compound, symmetry, method, result
Y2MgN (yttrium magnesium nitride), "P63/mmc, hexagonal", DFT (r2SCAN), "ω_p 2.65 eV; root-mean-square Fermi velocity 3.95 ×10⁵ m/s; product of electrical resistivity ρ and carrier mean free path λ 28.5 ×10⁻¹⁶ Ω m²; ω_p,min 0.62 eV; largest principal plasma frequency 3.21 eV; ρλ product along the best axis 19.4 ×10⁻¹⁶ Ω m²"
La2RuPd intermetallic, "P4/mmm, tetragonal", DFT (r2SCAN), "ω_p 3.30 eV; root-mean-square Fermi velocity 6.31 ×10⁵ m/s; product of electrical resistivity ρ and carrier mean free path λ 29.8 ×10⁻¹⁶ Ω m²; ω_p,min 3.21 eV; largest principal plasma frequency 3.46 eV; ρλ product along the best axis 27.0 ×10⁻¹⁶ Ω m²"
BaMg3Ag2, C2/m, DFT (r2SCAN), "ω_p 4.04 eV; root-mean-square Fermi velocity 5.78 ×10⁵ m/s; product of electrical resistivity ρ and carrier mean free path λ 19.2 ×10⁻¹⁶ Ω m²; ω_p,min 2.69 eV; largest principal plasma frequency 4.91 eV; ρλ product along the best axis 13.3 ×10⁻¹⁶ Ω m²"
HfV4W intermetallic, "F-43m, cubic", DFT (r2SCAN), ω_p 2.91 eV; root-mean-square Fermi velocity 1.59 ×10⁵ m/s; product of electrical resistivity ρ and carrier mean free path λ 11.1 ×10⁻¹⁶ Ω m²; degree of spin polarization of the current 3 %
Zr6RhGa, R-3, DFT (r2SCAN), "ω_p 3.04 eV; root-mean-square Fermi velocity 2.59 ×10⁵ m/s; product of electrical resistivity ρ and carrier mean free path λ 14.8 ×10⁻¹⁶ Ω m²; ω_p,min 2.97 eV; largest principal plasma frequency 3.08 eV; ρλ product along the best axis 14.7 ×10⁻¹⁶ Ω m²"
Ge1 Pd6 Sb1, "P4/mmm, tetragonal", DFT (r2SCAN), "ω_p 3.67 eV; root-mean-square Fermi velocity 4.57 ×10⁵ m/s; product of electrical resistivity ρ and carrier mean free path λ 17.8 ×10⁻¹⁶ Ω m²; ω_p,min 3.49 eV; largest principal plasma frequency 3.76 eV; ρλ product along the best axis 16.6 ×10⁻¹⁶ Ω m²"
Ca3Y3Pt4, Amm2, DFT (r2SCAN), "ω_p 2.75 eV; root-mean-square Fermi velocity 3.24 ×10⁵ m/s; product of electrical resistivity ρ and carrier mean free path λ 23.2 ×10⁻¹⁶ Ω m²; ω_p,min 2.50 eV; largest principal plasma frequency 3.14 eV; ρλ product along the best axis 17.8 ×10⁻¹⁶ Ω m²"
Co2VGa intermetallic, "Fm-3m, cubic", DFT (r2SCAN), ω_p 2.81 eV; root-mean-square Fermi velocity 3.59 ×10⁵ m/s; product of electrical resistivity ρ and carrier mean free path λ 22.6 ×10⁻¹⁶ Ω m²; degree of spin polarization of the current 100 %